Calculated properties

Ir [No. 225], Cu-O complex (substitutional Cu and off-center substitutional O on two Ir sites), 108-site supercell, 4.85 Å apart, on lattice sites 4.72 Å apart, sharing no host neighbours, O beside 3 Ir; PBEsol on rescaled r²SCAN geometries (remark: the same calculation in r2SCAN missed its lab check on indium's pairs in Cu and Ag; may include binding to the vacancy beside O); binding energy E<sub>b</sub> (positive values indicate an attractive interaction) 0.027 eV
Ru [No. 194], substitutional-interstitial Al-N pair (Al on the Ru site), 96-site supercell, 4.53 Å apart, sharing 1 host neighbour, N beside 6 Ru; PBEsol on rescaled r²SCAN geometries (remark: not checked against measurements; the interaction reaches far, so further shells and periodic images may matter; may not be converged with the k-mesh); binding energy E<sub>b</sub> (positive values indicate an attractive interaction) 0.071 eV
Al [No. 225], Mn-Ti complex formed by replacing two Al atoms with one Mn and one Ti, 108-site supercell; RPBE on rescaled r²SCAN geometries (remark: the same calculation in r2SCAN missed its lab check on indium's pairs in Cu and Ag; may not be converged with the k-mesh); binding energy of the lowest-energy configuration found (positive = attractive) 0.049 eV
Mo [Im-3m], Ta-O pair (Ta on Mo's site and interstitial O), 108-site supercell, 1.94 Å apart, sharing 3 host neighbours, O beside 4 Mo; PBEsol on rescaled r²SCAN geometries (remark: not checked against measurements); binding energy E<sub>b</sub> (positive values indicate an attractive interaction) -0.013 eV
Ag [Fm-3m], In-Mn pair (In on Ag's site and Mn on Ag's site), 108-site supercell; RPBE on rescaled r²SCAN geometries (remark: the same calculation in r2SCAN missed its lab check on indium's pairs in Cu and Ag); binding energy of the lowest-energy configuration found (positive = attractive) 0.015 eV
lone Zr atom on a substrate-free pristine 1T-HfSe<sub>2</sub> single layer; HSE06+rVV10 on r²SCAN+rVV10 geometries (remark: the same calculation in r2SCAN+rVV10 missed its lab check; may not be converged); E<sub>b</sub> at the lowest-energy site, relative to the free atom (positive = bound) 4.76 eV; penetration transition-state energy vs. free atom -2.62 eV
NiSi [No. 62], O_Ni–O_Ni pair (both O atoms off-center), MnP type structure, 96-site supercell, 2.80 Å apart, on lattice sites 3.34 Å apart, sharing 1 host neighbour, each O beside 3 Si; r²SCAN (remark: not checked against measurements; may include binding to the vacancy beside O); binding energy E<sub>b</sub> (positive values indicate an attractive interaction) -0.451 eV
RuAl [No. 221], interstitial-interstitial C–H complex, CsCl type structure, 108-site supercell, 3.10 Å apart, sharing 1 host neighbour, C beside 2 Al and 4 Ru, H beside 2 Ru and 2 Al; PBEsol on rescaled r²SCAN geometries (remark: not checked against measurements); binding energy E<sub>b</sub> (positive values indicate an attractive interaction) -0.019 eV
W [No. 229], O_i–O_i defect pair, 108-site supercell, 2.19 Å apart, sharing 2 host neighbours, each O beside 4 W; r²SCAN (remark: not checked against measurements; the interaction reaches far, so further shells and periodic images may matter); binding energy E<sub>b</sub> (positive values indicate an attractive interaction) 1.190 eV
Cu [Fm-3m], Co-Ti pair (Co on Cu's site and Ti on Cu's site), 108-site supercell, 2.48 Å apart, on lattice sites 2.53 Å apart, sharing 4 host neighbours, antiparallel moments; PBEsol on rescaled r²SCAN geometries (remark: the same calculation in r2SCAN missed its lab check on indium's pairs in Cu and Ag; the functionals find different magnetic states); binding energy E<sub>b</sub> (positive values indicate an attractive interaction) 0.461 eV
Cs single atom + V_S(top) in free-standing 1T-TiS<sub>2</sub> monolayer; r²SCAN+rVV10 (remark: this method missed its lab check); E<sub>b</sub> at the lowest-energy site, relative to the free atom (positive = bound) 3.70 eV; penetration transition-state energy vs. free atom 2.80 eV; ΔE at the most stable site vs. bulk Cs -2.92 eV; transition-state energy for passing through the sheet, relative to bulk Cs 3.58 eV; energy of the lowest-energy site referenced to the adatom on the pristine sheet -0.05 eV; energy difference between the penetration transition state and an adatom on the pristine sheet, positive if the transition state is higher 6.45 eV
one S atom on free-standing monolayer 1H-MoS2 with two S vacancies, one in each face and as close as they can be; r²SCAN+rVV10 (remark: barely checked against measurements); binding energy E<sub>b</sub> at the lowest-energy site (with respect to the isolated atom, positive for binding) 5.94 eV; energy of the deepest site relative to adsorption on the pristine sheet -3.93 eV
one Re atom on free-standing monolayer 1H-MoS2 with Re in place of one Mo; RPBE on r²SCAN+rVV10 geometries (remark: the same calculation in r2SCAN+rVV10 missed its lab check; a lower state that displaces an atom of the sheet isn't counted); E<sub>b</sub> at the lowest-energy site, relative to the free atom (positive = bound) 3.14 eV; energy of the lowest-energy site referenced to the adatom on the pristine sheet -2.16 eV
one S atom on suspended monolayer hexagonal BN with a single B vacancy, its 3 rim atoms substituted with O; r²SCAN+rVV10 (remark: barely checked against measurements); binding energy E<sub>b</sub> at the lowest-energy site (with respect to the isolated atom, positive for binding) 0.79 eV; energy of the deepest site relative to adsorption on the pristine sheet -0.05 eV
one Se atom on free-standing graphene with a trivacancy; r²SCAN+rVV10 (remark: barely checked against measurements); binding energy E<sub>b</sub> at the lowest-energy site (with respect to the isolated atom, positive for binding) 5.18 eV
one N atom on free-standing single-layer 1H-MoS<sub>2</sub> bearing one top-face O-for-S substitution; RPBE-D3(0) on r²SCAN+rVV10 geometries (remark: barely checked against measurements); binding energy E<sub>b</sub> at the lowest-energy site (with respect to the isolated atom, positive for binding) 1.39 eV
lone Cr atom on a substrate-free pristine 1T-PtS<sub>2</sub> single layer; HSE06+rVV10 on r²SCAN+rVV10 geometries (remark: the same calculation in r2SCAN+rVV10 missed its lab check; at its deepest site the atom has taken the place of one Pt, which it pushed off); E<sub>b</sub> at the lowest-energy site, relative to the free atom (positive = bound) 2.08 eV